Simulation summary

| crystal | space group | case | functional | remark | result |
|---|---|---|---|---|---|
| cubic elpasolite cesium sodium yttrium fluoride | - | - | HSE12 | - | calculated E_g (direct) 9.732 eV |
| NbSSe3Ta | P3m1 | - | v2-sregTM | - | calculated electronic band gap 0.00 eV |
| SSe2TeTi2 | P3m1 | - | rev-vdW-DF2 | - | cell volume per atom 22.2 Å3/atom |
| BrCl3Cs2I2Sn | Fmm2 | - | SevenNet-0 (machine-learned potential) | - | enthalpy of formation -1.38 eV/atom |
| B2 MnPd | Pm-3m | -1% biaxial strain in the (110) plane | r²SCAN | not the ground state; doubtful | Fermi-surface average of v_F 5.635 10⁵ m/s |
| CdPb3S3Te | Pmmm | - | SevenNet-l3i5 (machine-learned potential) | - | maximum zone-centre vibrational frequency of the computational cell 211.2 cm-1 |
| zinc germanium dinitride | P63/mmc | - | r²SCAN | - | enthalpy of formation 0.66 eV/atom |
| Pb2MgSSe2 | Imm2 | -0.75% uniaxial strain along [100] | LDA | - | cell volume per atom 24.0 Å3/atom |
| CrMn2Ta2Ti | C2/m | - | PET-OMat-S (machine-learned potential) | - | enthalpy of formation -0.19 eV/atom |
| InZn | I41/amd | on the lattice of InSn | PBEsol | - | electronic density of states near the Fermi level (within about 0.2 eV) 0.470 states/eV per atom; Fermi-surface average of v_F 12.43 10⁵ m/s; intraband plasma frequency ω_p (isotropic average) 8.886 eV; intraband plasma energy for polarisation parallel to the basal plane 9.193 eV; c-axis unscreened plasma energy 8.239 eV; ⟨ρλ⟩ (orientational average) 8.275 10⁻¹⁶ Ω m² |
| CaF6MgRb2 | Fm-3m | - | SevenNet-l3i5+D3(BJ) (machine-learned potential) | - | Voigt–Reuss–Hill shear modulus 34.66 GPa; E_Hill 87.04 GPa; elastic stiffness constant C11 117.6 GPa; elastic stiffness constant C12 30.24 GPa; elastic stiffness constant C44 29.68 GPa; Poisson's ratio (Hill) 0.256 |
| IrRbS2 | R3m | - | PBEsol | - | lowest Γ-point phonon frequency excluding acoustic modes (imaginary reported as negative) 78.63 cm-1; mean high-frequency relative permittivity 9.037; average lattice thermal conductivity at 300 K 15.44 W m⁻¹ K⁻¹; phonon thermal conductivity κ_ph in the plane normal to c at 300 K 21.32 W m⁻¹ K⁻¹; c-axis lattice thermal conductivity at 300 K 3.680 W m⁻¹ K⁻¹; direction-averaged lattice contribution to the thermal conductivity at 300 K with every element isotopically pure 16.07 W m⁻¹ K⁻¹ |